Simulation summary

Crystal & Space group & System & Theory & Remark & Result & experiment \\
\hline
process e⁻ + Mo(PF$_{3}$)$_{2}$ → Mo(PF$_{3}$)⁻ + PF$_{3}$ (DEA, gas phase) & - & - & ωB97M-V//ωB97X-D3(BJ) & not checked against measurements; a ground state's spin is unsure; spin-contaminated & thermochemical threshold energy at 0 K 0.46 eV & - \\
BaPtSb & P-6m2, #187 & - & RPBE & without dispersion, so weakly bound layers or chains may lie too far apart & lattice constant a 4.645 Å; lattice constant c 5.018 Å & a = 4.535, c = 4.884 Å (ordered AlB2 type) \\
bond scission of adsorbed CCHCHCHCCH$_{2}$CH$_{2}$CO that gives CCHCHCHCCHCH$_{2}$CO* and H* on rhodium (111) & - & - & rev-vdW-DF2 & - & C-H distance in the transition state (breaking bond) 1.43 Å; magnitude of the transition state's imaginary frequency (rigid slab) 761 cm-1; net Bader charge on the adsorbate in the transition state -0.87 e; zero-point correction to the forward barrier -0.18 eV & - \\
an isolated pair of neutral Se and In atoms & - & lowest electronic state found, the interaction energy over the bare nuclei's repulsion & scalar-relativistic r2SCAN & not checked against measurements; the basis may hold a barely bound electron too tightly & screening function (0.4 Å apart) 0.0800 & - \\